Simulation summary

ordered Zn₀.₅Cd₀.₅S in Pmmn, No. 59, superlattice with 4/4 periodicity by r2SCAN meta-GGA => mean Zn–neighbor distance (6 nearest neighbors) 2.575 Å